First-principles data

We ran r²SCAN + spin-orbit coupling + Boltzmann transport with a constant mean free path on orthorhombic As2Sc3 [Pnma, No. 62] (r2SCAN-optimized geometry with lattice parameters b < a < c) (remark: not checked against measurements) and found that its transverse orbital magnetoresistance Δρ/ρ at Bλ = 100 T nm (averaged over three axes) is 2.5 %, its transverse orbital magnetoresistance Δρ/ρ at Bλ = 1000 T nm (averaged over three axes) is 69 %, its longitudinal orbital MR (three-axis average, field × mean free path = 100 T nm) is 0.45 % and its longitudinal orbital MR (three-axis average, field × mean free path = 1000 T nm) is 8.4 %.

When the (1 0 1) tetragonal zirconium trialuminide surface [I4/mmm, No. 139] (outer planes as cut: Zr/Al/Zr/Al at depths of 0.0/0.5/0.9/1.4 Å, axes: 4.0 × 4.0 × 17.3 Å) is calculated with r²SCAN+rVV10//rev-vdW-DF2 (remark: not checked against measurements), the surface energy σ (at mid-range chemical potentials) is 2.54 J m-2.

We ran rev-vdW-DF2 on SiBr3I adsorbed on Si-terminated tetragonal MoSi2(112) (remark: this method missed its lab check; an adsorbate has partly split) and found that its adsorption energy E_ads (negative = bound) is -1.05 eV and its formation energy relative to HBr(g), SiH4(g), HI(g) and H2(g) is -3.95 eV.

We ran LC-ωPBE-D3(BJ)/SMD//B3LYP-D4 on the cleavage of the Si–N bond of the silicon nitride cluster model Si(NH2)3-N(SiH3)2 by HF in aqueous solution (extra explicit waters: 3, etchant: 1 M, mechanism: associative, path: alternative to the lowest found) (remark: this method missed its lab check; ωB97M-V's Si-N barriers are far below those from measured etch rates) and found that its Δ‡G at 25 °C (greatest increase from the reactants or any preceding local minimum) is 90.6 kJ/mol.

We ran scalar-relativistic r²SCAN on an isolated system of one neutral technetium atom and one neutral lanthanum atom (lowest electronic state found, positive when La carries the partial positive charge) and found that its net electric dipole at a pair distance of 0.8 Å is 4.30 D, its net electric dipole at a pair distance of 0.9 Å is -2.44 D, its net electric dipole at a pair distance of 1 Å is 1.82 D, its net electric dipole at a pair distance of 1.1 Å is 0.77 D, its net electric dipole at a pair distance of 1.2 Å is 0.50 D and its net electric dipole at a pair distance of 1.3 Å is 0.77 D.

When P on Mo's site in free-standing monolayer 2H-MoTe2 is calculated with dielectric-dependent range-separated hybrid r²SCAN, the charge state with the lowest formation energy at midgap EF is 0.00 e, the maximum stable defect charge q_max is 1 e and the most negative thermodynamically stable charge is -1 e.

We ran scalar-relativistic r²SCAN on an isolated pair of neutral Ge and Lu atoms (lowest electronic state found) and found that its energy of the highest occupied orbital at an internuclear distance of 2.4 Å is -4.08 eV.

When AlMe2Cl adsorbed on amorphous SiO2 with 4.1 OH per nm² (coverage 0.69 × 10¹⁴ cm⁻², molecular state) is calculated with RPA@PBEsol//r²SCAN+rVV10 (remark: not checked against measurements; one small patch, and a learned potential made the glass; counts from the monomer, though the vapour can be largely dimers; the surface is metastable, as it has a lower form), the adsorption energy (negative if bound) is -1.34 eV.

We ran r²SCAN+rVV10 on the reaction SiH3CH3(g) → SiH2CH3* + H* (dissociative adsorption) at facing atoms of two dimer rows (bare Si and bare Si) on clean Si(001)-2×1 (2.36 nm² cell) (remark: this method missed its lab check on barriers; a lower path may exist; a state with two lone dangling bonds may have a lower, spin-polarized form) and found that its Ea from the adsorbed state is 0.04 eV, its transition state energy with respect to the isolated reactants is -0.58 eV, its reverse activation energy is 1.57 eV and its energetic span δE, max(Ej − Ei) with state j after state i is 0.04 eV.

We ran ωB97M-V//ωB97X-D3(BJ) on the gas-phase dissociation Si(GeH3)(OMe)3 → Si(GeH3)(OMe)2 + OCH3 (remark: not checked against measurements) and found that its bond dissociation energy (BDE) at 0 K is 5.05 eV.

When the reaction SiH3F* → SiH2F* + H* on Mo(111) is calculated with r²SCAN+rVV10//rev-vdW-DF2 (remark: the same calculation in rev-vdW-DF2 missed its lab check; it probably has a faster way to split), the forward barrier Ea,fwd, referenced to the adsorbed reactant is 0.03 eV and the transition-state energy relative to the gas-phase reactant is -1.70 eV.

When gaseous SnMe3(NC4H8)⁺ (doublet, cation of: trimethyl(pyrrolidino)tin) is calculated with ωB97X-D3(BJ), the vibrational zero-point energy is 6.198 eV.